compound  system  method  remark  result
SiH3SiHSiH3* on Co/Si-terminated CoSi(100) precovered with 8.5 Cl*/nm²  in-plane cell area 1.17 nm²  r2SCAN+rVV10//rev-vdW-DF2  the same calculation in rev-vdW-DF2 missed its lab check on clean surfaces; the surface itself rearranges; the layer rearranges into a higher form than its reference, and a lower one may exist; the slab's lower magnetic state isn't used  formation energy ΔEf with respect to gaseous SiH4 and H2 0.00 eV; change in adsorption energy relative to the clean surface (positive = weaker binding) 3.95 eV
adsorbed SiN(CH3)2 on Ni–Si-terminated NiSi(010) (lattice constants ordered b < a < c)  -  RPBE//rev-vdW-DF2  the same calculation in rev-vdW-DF2 missed its lab check  formation energy referenced to gas-phase CH4, NH3, SiH4 and H2 1.60 eV
O vacancy near the interface of a nitrided SiO2 film on Si(001)  0.9 Å into the Si from interface 1, at a site bonded to 2 Si, Fermi level at the VBM of Si, against O2 molecules  HISS  one site in one model; not checked against measurements  E_f (q = 0) 4.92 eV; E_f (q = -1) 8.22 eV; E_f (q = -2) 10.12 eV
interstitial O near the interface of SiO2 on the polar faces of Al0.25Ga0.75N  0.3 Å into the amorphous SiO2 from interface 2, the N face, (000-1), of Al0.25Ga0.75N against SiO2, bonded to 1 Ga + 1 O + 1 Si at charge +2, bonded to 1 Ga + 1 Si at charge -2, Fermi level at the VBM of Al0.25Ga0.75N, against O2 molecules  r²SCAN  one site in one model; not converged with the cell's size; an unsure charge correction; its depth differs with its charge; not checked against measurements  E_f (q = -2) 3.23 eV
CHCHCHCHC* on Al/Cu-terminated θ-CuAl2(101)  -  optB88-vdW//rev-vdW-DF2  the same calculation in rev-vdW-DF2 missed its lab check  formation energy ΔEf with respect to gaseous CH4 and H2 6.23 eV
O-vacancy defect near the interface between GeO2 and Ge(001)  in a-GeO2 4.8 Å from interface 1, at a site bound to 2 Ge, Fermi energy at the Ge valence-band edge, against the isolated O2 molecule  r²SCAN  one site in one model; not checked against measurements  E_f (q = +1) 4.23 eV; E_f (q = 0) 3.60 eV; E_f (q = -1) 4.54 eV
interstitial H near the interface of Al2O3 on In-terminated InAs(001)  4.5 Å into the amorphous Al2O3 from interface 2, the lower cation-terminated (001) face of InAs against Al2O3, bonded to 1 O at charge +1, bonded to 2 Al at charge -1, Fermi level at the VBM of InAs, against H2 molecules  HISS  one site in one model; its depth differs with its charge; not checked against measurements  E_f (q = -1) 2.61 eV
CH2CH2I adsorbed on Mo(110) precovered with 1.1 PhMe per nm²  in-plane cell area 1.75 nm²  RPBE//rev-vdW-DF2  the same calculation in rev-vdW-DF2 missed its lab check on clean surfaces; an adsorbed state may be short-lived  formation energy relative to CH4(g), HI(g) and H2(g) 2.04 eV